DFT results

r²SCAN+rVV10 predicts that monoclinic AcY₂Rb₃Se₆ [C2/m, no. 12] has a Bader partial charge averaged over Rb sites of 0.79 e, a Bader partial charge averaged over Y sites of 1.99 e, a Bader partial charge averaged over Ac sites of 2.00 e and a Bader partial charge averaged over Se sites of -1.39 e.
r²SCAN+U predicts that rhombohedral CeLi₂KBr₆ [R3, no. 146] has a Bader partial charge averaged over K sites of 0.86 e, a Bader partial charge averaged over Li sites of 0.92 e, a Bader partial charge averaged over Ce sites of 2.01 e and a Bader partial charge averaged over Br sites of -0.78 e.
r²SCAN gives Li2CeO3 [Cmmm] a Bader partial charge averaged over Li sites of 0.90 e, a Bader partial charge averaged over Ce sites of 2.31 e and a Bader partial charge averaged over O sites of -1.37 e.
r²SCAN+U gives orthorhombic PuY₂CeO₈ [Pmmm, no. 47] a Bader partial charge averaged over Ce sites of 2.42 e, a Bader partial charge averaged over Y sites of 2.27 e, a Bader partial charge averaged over Pu sites of 2.70 e and a Bader partial charge averaged over O sites of -1.21 e.
r²SCAN+rVV10 predicts that monoclinic tin(IV) fluoride [P2₁/c, no. 14] has a Bader partial charge averaged over Sn sites of 2.84 e and a Bader partial charge averaged over F sites of -0.71 e.
r²SCAN gives tetragonal Mo₂V₅Ti [I4/mmm, no. 139] a Bader partial charge averaged over Ti sites of 0.91 e, a Bader partial charge averaged over V sites of 0.24 e and a Bader partial charge averaged over Mo sites of -1.07 e.
r²SCAN predicts that tetragonal Os₄SmB₄ [P4₂/n, no. 86] has a Bader partial charge averaged over Sm sites of 1.72 e, a Bader partial charge averaged over Os sites of -0.26 e and a Bader partial charge averaged over B sites of -0.17 e.
r²SCAN predicts that Sc4AsP2S [P2/m] has a Bader partial charge averaged over Sc sites of 1.70 e, a Bader partial charge averaged over As sites of -1.69 e, a Bader partial charge averaged over P sites of -1.81 e and a Bader partial charge averaged over S sites of -1.48 e.
r²SCAN predicts that hexagonal Al₄Na₃KSi₄O₁₆ [P6₃, no. 173] has a Bader partial charge averaged over K sites of 0.87 e, a Bader partial charge averaged over Na sites of 0.90 e, a Bader partial charge averaged over Al sites of 2.58 e, a Bader partial charge averaged over Si sites of 3.33 e and a Bader partial charge averaged over O sites of -1.70 e.
r²SCAN predicts that V4GeC2 [R-3m] has a Bader partial charge averaged over V sites of 1.08 e, a Bader partial charge averaged over Ge sites of -0.72 e and a Bader partial charge averaged over C sites of -1.79 e.
r²SCAN predicts that orthorhombic Al₂NiY₂ [Immm, no. 71] has a Bader partial charge averaged over Y sites of 1.48 e, a Bader partial charge averaged over Ni sites of -2.39 e and a Bader partial charge averaged over Al sites of -0.29 e.
r²SCAN gives monoclinic Cu₂GeO₃ [Cc, no. 9] a Bader partial charge averaged over Cu sites of 0.67 e, a Bader partial charge averaged over Ge sites of 2.41 e and a Bader partial charge averaged over O sites of -1.25 e.
r²SCAN predicts that hexagonal titanium phosphide [P6₃/mmc, no. 194] has a Bader partial charge averaged over Ti sites of 1.51 e and a Bader partial charge averaged over P sites of -1.51 e.
r²SCAN predicts that monoclinic Ga₂Au₃Pd₄ [C2/m, no. 12] has a Bader partial charge averaged over Pd sites of -0.17 e, a Bader partial charge averaged over Au sites of -0.25 e and a Bader partial charge averaged over Ga sites of 0.72 e.
r²SCAN gives YRhIrGa2 [I-4m2] a Bader partial charge averaged over Y sites of 1.84 e, a Bader partial charge averaged over Rh sites of -0.79 e, a Bader partial charge averaged over Ir sites of -1.25 e and a Bader partial charge averaged over Ga sites of 0.10 e.
r²SCAN+U+rVV10 predicts that Cs2MoCl6 [Fm-3m] has a Bader partial charge averaged over Cs sites of 0.88 e, a Bader partial charge averaged over Mo sites of 2.00 e and a Bader partial charge averaged over Cl sites of -0.63 e.
r²SCAN gives monoclinic V₃BiBa₂O₁₁ [P2₁/c, no. 14] a Bader partial charge averaged over Ba sites of 1.69 e, a Bader partial charge averaged over Bi sites of 2.09 e, a Bader partial charge averaged over V sites of 2.23 e and a Bader partial charge averaged over O sites of -1.11 e.
r²SCAN gives Tl2PbCr2O8 [R-3m] a Bader partial charge averaged over Tl sites of 0.87 e, a Bader partial charge averaged over Pb sites of 1.59 e, a Bader partial charge averaged over Cr sites of 2.16 e and a Bader partial charge averaged over O sites of -0.96 e.
r²SCAN predicts that tetragonal Rh₂NpLi [P4/mmm, no. 123] has a Bader partial charge averaged over Li sites of 0.84 e, a Bader partial charge averaged over Np sites of 1.15 e and a Bader partial charge averaged over Rh sites of -1.00 e.
r²SCAN gives monoclinic SnAlHf₂ [P2₁/m, no. 11] a Bader partial charge averaged over Hf sites of 1.15 e, a Bader partial charge averaged over Al sites of -0.45 e and a Bader partial charge averaged over Sn sites of -1.85 e.
r²SCAN predicts that rhombohedral U₃ScNa₄N₈ [R-3m, no. 166] has a Bader partial charge averaged over Na sites of 0.84 e, a Bader partial charge averaged over Sc sites of 1.93 e, a Bader partial charge averaged over U sites of 2.43 e and a Bader partial charge averaged over N sites of -1.58 e.
r²SCAN gives hexagonal Co₃CaB₂ [P6/mmm, no. 191] a Bader partial charge averaged over Ca sites of 1.28 e, a Bader partial charge averaged over Co sites of -0.14 e and a Bader partial charge averaged over B sites of -0.43 e.
r²SCAN predicts that tetragonal AlScY₂ [P4/mmm, no. 123] has a Bader partial charge averaged over Y sites of 0.90 e, a Bader partial charge averaged over Sc sites of 0.44 e and a Bader partial charge averaged over Al sites of -2.24 e.
r²SCAN gives tetragonal In₂IrCoLa₆ [I4/mmm, no. 139] a Bader partial charge averaged over La sites of 1.15 e, a Bader partial charge averaged over Co sites of -1.41 e, a Bader partial charge averaged over Ir sites of -1.83 e and a Bader partial charge averaged over In sites of -1.82 e.
r²SCAN+U+rVV10 gives monoclinic Co(H₂SeO₃)₂Cl₂·2H₂O [P2₁/c, no. 14] a Bader partial charge averaged over Co sites of 1.42 e, a Bader partial charge averaged over H sites of 0.64 e, a Bader partial charge averaged over Se sites of 2.09 e, a Bader partial charge averaged over Cl sites of -0.70 e and a Bader partial charge averaged over O sites of -1.17 e.
r²SCAN predicts that monoclinic RhSr₂Ge₂ [C2/m, no. 12] has a Bader partial charge averaged over Sr sites of 1.31 e, a Bader partial charge averaged over Rh sites of -0.89 e and a Bader partial charge averaged over Ge sites of -0.87 e.
r²SCAN+rVV10 gives monoclinic WV₂S₆ [C2/m, no. 12] a Bader partial charge averaged over V sites of 1.55 e, a Bader partial charge averaged over W sites of 1.54 e and a Bader partial charge averaged over S sites of -0.77 e.
r²SCAN gives tetragonal Ru₂MgSi₂ [I4/mmm, no. 139] a Bader partial charge averaged over Mg sites of 1.64 e, a Bader partial charge averaged over Ru sites of -1.32 e and a Bader partial charge averaged over Si sites of 0.49 e.
r²SCAN gives orthorhombic Pt₂Mg₅Ca [Immm, no. 71] a Bader partial charge averaged over Ca sites of 1.42 e, a Bader partial charge averaged over Mg sites of 1.29 e and a Bader partial charge averaged over Pt sites of -3.93 e.
r²SCAN gives monoclinic Cu₂P₇ [C2/m, no. 12] a Bader partial charge averaged over Cu sites of 0.31 e and a Bader partial charge averaged over P sites of -0.09 e.
r²SCAN predicts that orthorhombic zirconium monogermanide [Cmcm, no. 63] has a Bader partial charge averaged over Zr sites of 1.34 e and a Bader partial charge averaged over Ge sites of -1.34 e.
r²SCAN predicts that tetragonal InLaGe₂ [P4₂mc, no. 105] has a Bader partial charge averaged over La sites of 1.42 e, a Bader partial charge averaged over In sites of 0.01 e and a Bader partial charge averaged over Ge sites of -0.72 e.